Computed values

Q: What does HSE06-D3(BJ)//r²SCAN+rVV10 give for the reaction O-[C4H12NSi]* + HfCl4 → O-HfCl3* + [C4H12NSi]Cl at a full inhibitor layer of bis(dimethylamino)dimethylsilane (bound by SiMe2(NMe2)2 + H* → SiC4H12N* + C2H7N; 0.7 per nm²) on SiOCH model surface of methylated a-SiO2 (2.8 Si-CH3/nm², 1.4 OH/nm²) (A = 1.45 nm² per cell) (remark: not checked against measurements; one patch of a glass that a learned potential made; the slab may have a lower form)?
A: The transition-state energy (relative to the separated reactants) is 1.33 eV, the activation barrier (from the adsorbed state) is 2.01 eV, the reaction energy (from the separated reactants to the adsorbed products) is -0.80 eV and the reaction energy (from the separated reactants to the separated products) is 0.07 eV.

Q: What does HSE06-D3//r²SCAN+rVV10 give for Mo(CO)6 adsorbed on H-terminated Ge(100)-(2×1) with one H per dimer atom (molecular adsorption, coverage 0.78 nm⁻²) (remark: not checked against measurements)?
A: The adsorption energy (negative if bound) is -0.59 eV.

Task: estimate the r²SCAN + transition-state theory with r²SCAN vibrations result for the Si vacancy on Os/Si-terminated CsCl-type OsSi(110) (ideal cut) (remark: this method missed its lab check on pure metals' adatoms; this ideal face wouldn't be stable in equilibrium; uses lower magnetic states in which it wasn't relaxed).
Answer: log10 of the defect's own diffusion coefficient in cm²/s at 300 °C (across [001]) -15.9, log10 of the surface mass-transport diffusivity δD in cm³/s at 100 °C (across [001], stoichiometric crystal) -67.0, log10 of the surface mass-transport diffusivity δD in cm³/s at 300 °C (across [001], stoichiometric crystal) -46.7 and log10 of the surface mass-transport diffusivity δD in cm³/s at 400 °C (across [001], stoichiometric crystal) -41.1

Q: What does RPBE on r²SCAN+rVV10 geometries give for single Li atom on freestanding 1T-ZrS2 monolayer with one S vacancy in the top S layer (remark: the same calculation in r2SCAN+rVV10 missed its lab check)?
A: The binding energy (at its deepest site, against the free atom, positive if bound) is 2.75 eV, the energy relative to the free atom (at the transition state for passing through) is -0.65 eV, the energy relative to an adatom on the pristine sheet (at its deepest site) is 0.08 eV and the energy relative to an adatom on the pristine sheet (at the transition state for passing through) is 2.18 eV.

Task: estimate the r²SCAN result for O_C-O_C in diamond (C) (lowest-energy structure taken separately for each charge) (remark: the spin is unsure).
Answer: transition level above valence band (+1/0) 1.53 eV, pressure coefficient of the transition level's height above the valence band (+1/0) 10 meV/GPa and pressure coefficient of the transition level's depth below the conduction band (+1/0) -5 meV/GPa

Task: estimate the HSE06 on r²SCAN geometries result for a Ga atom (bonded to 4 O at 1.81 to 1.94 Å) (the lower in coupling of 2 such) in InGaZnO4 (amorphous, low density, 4.75 g/cm³) (defect-free, melt-quenched sample 1) (remark: such values missed their lab check; a learned potential made the glass; the sign means little, as η is near 1).
Answer: quadrupole coupling C_Q of ⁷¹Ga -22.5 MHz

Task: estimate the RPBE on rescaled rev-vdW-DF2 geometries result for the Si_Mo substitutional defect in the outermost plane of the stepped Mo(321) facet (remark: the same calculation in rev-vdW-DF2 missed its lab check on pure metals).
Answer: substitution energy (Si taken from solid Si, Mo returned to solid Mo) -1.83 eV and segregation energy (from the like site 4.0 Å deep, negative if this site is favored) -1.48 eV

Task: estimate the r²SCAN+rVV10 result for wurtzite GaN with Zn on 16.7% of the cation sites and Hf on 16.7% of the cation sites ((0001) film at +2% biaxial strain, one quasi-random Ga32Zn8Hf8N48 cell).
Answer: density 6.854 g/cm³, effective polar phonon frequency (perpendicular to c) 495 cm-1 and effective polar phonon frequency (along c) 408 cm-1

Task: estimate the harmonic transition-state theory on rev-vdW-DF2 result for the reaction CH2CHCH2* + O* → CH2CCH2* + OH* on the Ir(111) surface (remark: this method missed its lab check on barriers).
Answer: log10 of the forward rate constant in s⁻¹ (200 °C, per site at unit coverages) -0.7, log10 of the forward rate constant in s⁻¹ (300 °C, per site at unit coverages) 1.6, log10 of the forward rate constant in s⁻¹ (400 °C, per site at unit coverages) 3.3 and log10 of the backward rate constant in s⁻¹ (300 °C, per site at unit coverages) 3.4

Q: What does PBE0-D3(BJ)//ωB97X-D3(BJ) give for the reaction of SiH2Cl2 with HI to form SiHCl2I and H2 in the gas phase (remark: the same calculation in ωB97M-V missed its lab check on activation energies)?
A: The activation enthalpy at 298 K (from separated reactants, singlet path) is 135.7 kJ/mol.

Q: What does rev-vdW-DF2//r²SCAN+rVV10 give for the reaction Cl(g) → Cl(surface) on initially bare Pt(110), after adsorbing 1.1 Cl per nm² (0.87 nm² cell) (remark: r2SCAN+rVV10 missed its lab check; its electronic state is in doubt; r2SCAN+rVV10's magnetism here may be an artefact)?
A: The mean reaction energy (from zero up to this coverage) is -3.40 eV.

Q: What does CCSD(T)//ωB97X-D3(BJ) give for the gas-phase dissociative ionization e⁻ + SnMe2Cl2 → SnMe2Cl + Cl⁺ + 2 e⁻ (remark: not checked against measurements)?
A: The thermochemical threshold energy at 0 K is 16.97 eV.

Task: estimate the scalar-relativistic r²SCAN result for an isolated pair of neutral Nb and Ta atoms (lowest electronic state found, the interaction energy over the bare nuclei's repulsion) (remark: not checked against measurements).
Answer: screening function (0.8 Å apart) 0.0110, screening function (0.9 Å apart) 0.00738 and screening function (1 Å apart) 0.00490

Q: What does r²SCAN+rVV10 give for R3c LiNbO3 with a 180° domain wall on (10-10) (X wall, +2% biaxial strain in the (0001) plane) (remark: not checked against measurements)?
A: The change in polarization across the wall is 158.5 μC/cm², the expansion across the wall is -1 pm and the largest Bloch-like polar displacement in the wall is 0.000 Å.

Q: What does r²SCAN give for an isolated 0.76 nm thick (111) slab of CoSi in #198 (asymmetric slab of 12 atomic layers, Co-terminated top surface cut 0.71 Å above the next Si layer) (remark: this method missed its lab check on elements' work functions; magnetic here, unlike the bulk, perhaps spuriously)?
A: The work function (mean of the top and bottom faces) is 4.87 eV.

Q: What does PBE0-D3(BJ)//ωB97X-D3(BJ) give for the dissociation of gaseous Co(CO)(NO)(PF3) into Co(CO)(NO) and PF3 (remark: not checked against measurements)?
A: The bond dissociation energy at 0 K is 1.28 eV.